Calculated properties

bond cleavage in MoO(OH)* yielding Mo(OH)* and O* on the Mo/N-terminated (001) facet of β-phase Mo2N by RPBE//rev-vdW-DF2 => transition-state energy relative to the adsorbed reactant 1.58 eV
cyclo[CCHCHCHCH]_ad → CHCHCHCCH_ad on the (10-11) surface of Ru by rev-vdW-DF2 (remark: this method missed its lab check) => transition-state energy relative to the adsorbed reactant 0.46 eV
BBB* → B2* + B* on Al/Sc-terminated Al3Sc(111) by optB88-vdW//rev-vdW-DF2 (remark: the same calculation in rev-vdW-DF2 missed its lab check; the surface itself rearranges) => transition-state energy relative to the adsorbed reactant 0.90 eV
*CH3C(CH)CH3 → *CH3C(C)CH3 + *H over Rh(111) by optB88-vdW//rev-vdW-DF2 (remark: the same calculation in rev-vdW-DF2 missed its lab check) => transition-state energy relative to the adsorbed reactant 0.15 eV
reaction cyclo[CH2CH2CHCHCH]* → CpH* + H* on Si-terminated HfSi(210) (axes b < c < a) by r2SCAN+rVV10//rev-vdW-DF2 (remark: the same calculation in rev-vdW-DF2 missed its lab check) => transition-state energy relative to the adsorbed reactant 0.69 eV
splitting of CH2CNC* into co-products CH2C* and CN* on the (111) face of nickel by optB88-vdW//rev-vdW-DF2 (remark: the same calculation in rev-vdW-DF2 missed its lab check) => transition-state energy relative to the adsorbed reactant 0.40 eV
Ta(HF)(NH)F* → Ta(NH)F* + HF* on TaN(10-11) (ε phase, N-term.) by RPBE//rev-vdW-DF2 (remark: freeing the products takes more than this barrier; a reactant or product has no intact minimum) => transition-state energy relative to the adsorbed reactant 0.14 eV
the reaction Al(N(CH3)2)3Cl* → Al(N(CH3)2)3* + Cl* on Al-terminated Al3Ta(110) by RPBE//rev-vdW-DF2 => transition-state energy relative to the adsorbed reactant 0.50 eV
elementary step BHOCH(CH2N(CH3)2)(CH3)* → BOCH(CH2N(CH3)2)(CH3)* + H* on the (111) surface of copper by RPBE//rev-vdW-DF2 => transition-state energy relative to the adsorbed reactant 0.38 eV
the reaction CH3CH2CH3* → CH3CH2CH2* + H* on Si-terminated NbSi2(10-12) by RPBE//rev-vdW-DF2 (remark: the reactant is unbound in this method, so this means little) => transition-state energy relative to the adsorbed reactant 1.51 eV
dissociation of adsorbed BH3 into adsorbed BH2 and H on O-precovered Mo(110) (10.7 O atoms per nm²), 1.12 nm² of surface per periodic cell by optB88-vdW//rev-vdW-DF2 (remark: the same calculation in rev-vdW-DF2 missed its lab check on clean surfaces' barriers; the layer has a lower arrangement that the search missed; the barrier may be far too high, as the path may not begin at the reactant's lowest pose; the layer rearranges into a higher form than its reference, and a lower one may exist; the barrier may be too low, as DFT didn't follow the whole path) => transition-state energy relative to the adsorbed reactant 0.76 eV, difference in gas-referenced transition-state energy between the covered and clean surfaces (covered − clean) 1.29 eV
cleavage of iodine from surface-bound SiClI, with SiCl and I both staying adsorbed, on Mo3Si(110) terminated by silicon by optB88-vdW//rev-vdW-DF2 (remark: the same calculation in rev-vdW-DF2 missed its lab check) => transition-state energy relative to the adsorbed reactant 0.16 eV
Al(CH2CHCH2)Cl(ads) → AlCl(ads) + CH2CHCH2(ads) on mixed-terminated (Al/Rh) RhAl(110) by RPBE//rev-vdW-DF2 => transition-state energy relative to the adsorbed reactant 0.36 eV
the reaction NHN* → N2* + H* on Hf/N-terminated HfN(100) by optB88-vdW//rev-vdW-DF2 (remark: the same calculation in rev-vdW-DF2 missed its lab check; the program warned about an electronic state) => transition-state energy relative to the adsorbed reactant 0.90 eV
C2H5* → C2H4* + H* on Co/Si-terminated CoSi2(110) by r2SCAN+rVV10//rev-vdW-DF2 (remark: the same calculation in rev-vdW-DF2 missed its lab check; the barrier may be too low, as DFT didn't follow the whole path) => transition-state energy relative to the adsorbed reactant 0.57 eV
CH3NH2* -> CH2NH2* + H* on IrSi(011) with Si termination, in the b < a < c setting by optB88-vdW//rev-vdW-DF2 (remark: the same calculation in rev-vdW-DF2 missed its lab check) => transition-state energy relative to the adsorbed reactant 1.61 eV, E_TS − E(gas-phase reactant) 0.08 eV
reaction Ir(Me-amd)* → Ir* + Me-amd* on Al/Ir-terminated IrAl(110), Me-amd: N,N'-dimethylacetamidinate by optB88-vdW//rev-vdW-DF2 (remark: the same calculation in rev-vdW-DF2 missed its lab check) => transition-state energy relative to the adsorbed reactant 0.45 eV
SiH2F2* -> SiHF2* + H* on PtSi(011) with Si termination, in the b < a < c setting by r2SCAN+rVV10//rev-vdW-DF2 (remark: the same calculation in rev-vdW-DF2 missed its lab check) => transition-state energy relative to the adsorbed reactant 0.31 eV, E_TS − E(gas-phase reactant) 0.03 eV
*CH3CH2CHC → *CH3CHCHC + *H over Ir(211) by RPBE//rev-vdW-DF2 => transition-state energy relative to the adsorbed reactant 0.64 eV
the reaction CH2CN* → CH2* + CN* on Si-terminated NiSi2(111) by optB88-vdW//rev-vdW-DF2 (remark: the same calculation in rev-vdW-DF2 missed its lab check) => transition-state energy relative to the adsorbed reactant 1.66 eV
elementary step CCCC(CF)O* + * → CCCC(C)O* + F* on θ-CuAl2(001) with Al termination by r2SCAN+rVV10//rev-vdW-DF2 (remark: the same calculation in rev-vdW-DF2 missed its lab check; the surface itself rearranges) => transition-state energy relative to the adsorbed reactant 0.08 eV
CH3CH(CH3)NHCCH* → CH3CH(CH3)NCCH* + H* on Co/Si-terminated CoSi(100) by r2SCAN+rVV10//rev-vdW-DF2 (remark: the same calculation in rev-vdW-DF2 missed its lab check; the slab's lower magnetic state isn't used) => transition-state energy relative to the adsorbed reactant 1.00 eV, E_TS − E(gas-phase reactant) -2.15 eV
reaction Ta((CH3)3CN)(N(CH3)2)3* → Ta((CH3)3CN)(N(CH3)2)2* + N(CH3)2* on Si-terminated TaSi2(10-12) by RPBE//rev-vdW-DF2 (remark: the reactant is unbound in this method, so this means little) => transition-state energy relative to the adsorbed reactant 0.73 eV
cleavage of oxygen from surface-bound CH3O, with CH3 and O both staying adsorbed, on Al3Ti(110) terminated by aluminum by optB88-vdW//rev-vdW-DF2 (remark: the same calculation in rev-vdW-DF2 missed its lab check) => transition-state energy relative to the adsorbed reactant 0.92 eV